{"formula": "Ba₂Ir₂RhAuB₄", "sg": "C222", "xc": "PET-OMat-S (machine-learned potential)", "Voigt–Reuss–Hill shear modulus [GPa]": 52.14, "Hill Young's modulus EH [GPa]": 131.8, "Poisson's ratio νH in the Hill approximation": 0.264, "polycrystalline longitudinal sound velocity [km s⁻¹]": 4.217, "vt (polycrystal) [km s⁻¹]": 2.387, "Debye characteristic temperature from elastic data [K]": 300.5}
{"formula": "barium copper nickel germanide Ba₂CuNiGe₆", "sg": "Amm2", "case": "at 2 GPa", "xc": "r²SCAN", "unit cell dimension a [Å]": 6.331, "b-axis length [Å]": 6.343, "unit cell dimension c [Å]": 10.06, "calculated density [g/cm^3]": 6.843, "average distance from each atom to its closest neighbor [Å]": 2.615, "minimum first-shell distance around Ge [Å]": 2.400}
{"formula": "Y₃BiS₄Se₂", "sg": "Pm", "xc": "r²SCAN+D3(BJ)", "effective mass of electrons [m₀]": 0.72}
{"formula": "aluminum tantalum niobium oxide Al₂TaNbO₈", "sg": "Imm2", "xc": "HSE06", "highest zone-center phonon frequency of the computed cell [cm^-1]": 890.4, "alloy formation enthalpy from the I41md parent compounds AlNbO₄ and AlTaO₄ [meV per atom]": 0.048}
{"formula": "Mg₅STe₄", "sg": "R3m", "xc": "MACE-MPA-0 (machine-learned potential)", "formation energy [eV atom⁻¹]": -0.97}
{"formula": "zirconium triselenide (ZrSe₃)", "sg": "P2₁/m", "case": "+3% biaxial strain in the (001) plane, other dimensions held", "xc": "r²SCAN+D3(BJ)", "average distance from each atom to its closest neighbor [Å]": 2.545, "minimum first-shell distance around Zr [Å]": 2.749, "maximum first-shell bond length around zirconium [Å]": 2.954}
{"formula": "gallium scandium indium nitride GaScIn₂N₄", "sg": "C2/m", "xc": "r²SCAN", "average Ga-site bond length (6 nearest neighbors) [Å]": 2.191}
{"formula": "Y2AgCu3", "sg": "P4mm", "xc": "r²SCAN", "phonon resistivity ρph perpendicular to c at T = 300 K [μΩ-cm]": 17.68, "phonon contribution to the c-axis resistivity at 300 K [μΩ-cm]": 27.70, "λ": 0.306, "electron mean free path at 300 K [nm]": 8.879}
{"formula": "intermetallic ScZrIr₂", "sg": "Fm3̄m", "xc": "SevenNet-l3i5 (machine-learned potential)", "formation energy [eV atom⁻¹]": -0.95}
{"formula": "molybdenum monoarsenide (MoAs)", "sg": "P6̄m2", "xc": "N12", "mean atomic volume [Å3/atom]": 15.4}
{"formula": "intermetallic Ta₃Nb₄", "sg": "I4/mmm", "case": "-1.5% biaxial strain in the (110) plane", "xc": "HSE06", "theoretical energy band gap [eV]": 0.00}
{"formula": "intermetallic TaNiGa", "sg": "I4mm", "xc": "r²SCAN", "lowest zone-centre optic mode frequency (negative when imaginary) [cm^-1]": 140.7, "phonon resistivity ρph perpendicular to c at T = 300 K [μΩ-cm]": 17.21, "phonon contribution to the c-axis resistivity at 300 K [μΩ-cm]": 13.13, "λ": 0.350, "electron mean free path at 300 K [nm]": 8.686}